First-principles data

| formula | space group | system | theory | remark | result |
|---|---|---|---|---|---|
| amorphous GeSe with one added Al atom | - | charge state +2, averaged over cells | r2SCAN | not checked against measurements; a learned potential made the glass; charge or spin leaves the guest in some cells; a lower path may be missing | barrier to diffuse 10 Å from its lowest-energy site 1.80 eV |
| HfSiO4 | I41/amd | vanadium (V, which isn't a vacancy) on Hf's site, net spin 2 μB at charge -1 and 3 μB at charge -2 | r2SCAN | such values missed their lab check | emission bandwidth at 0 K for hole capture by a center of charge -2 0.53 eV |
| OH-terminated α-cristobalite SiO2(101) with 4.9 OH nm⁻² as single silanols | - | reaction O-Ta(NMe2)4* + OH → O-Ta(NMe2)3(NMeCH2)* + H2O (hydrogen abstraction by a radical; following O-H* + Ta(NMe2)5 → O-Ta(NMe2)4* + HNMe2; the grafted Ta is bonded to one O of the surface), slab area 1.63 nm² per cell | HSE06-D3(BJ)//r2SCAN+rVV10 | not checked against measurements; no saddle was found | overall ΔE‡ including the desorption step (greatest rise from any state to any that follows it) 0.23 eV |
| molecular O2 at an interstitial site in a-In-Ga-O (In:Ga atomic ratio 1:5) | - | relative to O2 gas with E_F at the conduction band minimum, for a void-adjacent site whose q = 0 configuration is triplet O2 with neither O metal-bound | HISS | a learned potential made the glass; not checked against measurements, and a related check on crystals missed; without dispersion; one site in one model | E_form, charge state 0 0.63 eV; E_form, charge state -1 -1.03 eV; E_form, charge state -2 -2.02 eV |
| zinc-blende Ge0.5Si0.5 | F-43m, no. 216 | substitutional cobalt impurity at the silicon site | HSE06 | unreliable, as a larger cell changes the relaxation energy greatly; this method missed its lab check on levels | relaxation energy for electron capture in charge state 0 0.13 eV |
| wurtzite ZnS with Ca on 8.33% of the cation sites | - | stress-free, one quasi-random Zn44Ca4S48 cell, single domain | PBEsol | not checked against measurements | piezoelectric stress coefficient e33 0.54 C/m²; piezoelectric stress coefficient e31 -0.20 C/m²; piezoelectric stress coefficient e15 -0.12 C/m²; clamped-film piezoelectric coefficient e31,f -0.44 C/m² |
| Si–C bond oxidation by H2O2 in aqueous solution for the Si(OH)2F-CH3 cluster model of low-k organosilicate glass | - | 3 more waters included explicitly, 1 mol dm⁻³ etchant, oxidation proceeds stepwise | PBE0-D3(BJ)/SMD//B3LYP-D4 | this method missed its lab check | relative Gibbs energy of the pre-reactive complex (25 °C, separated reactants as zero) 15.4 kJ/mol; ΔG of the adduct intermediate with respect to the separate reactants at 25 °C 75.7 kJ/mol; Gibbs energy of the second transition state relative to the separated reactants (C-O forms, Si-C breaks and O-O breaks, 25 °C) 142.1 kJ/mol; free energy of the product complex with respect to the isolated reactants at 25 °C -315.0 kJ/mol |
| MoSi2 (moly disilicide) | I4/mmm, no. 139 | one S atom captured by the Si monovacancy, S adjacent to 5 Mo and 9 Si, including the cost of creating the vacancy, H2S as S source with H2 as by-product, elemental reservoir for the removed Si | PBEsol on rescaled r2SCAN geometries | not checked against measurements; vacancy energies converge slowly with the cell's size in this crystal | E_sol (no ZPE) 1.59 eV; energy of dissolution (r2SCAN ZPVE included) 1.51 eV |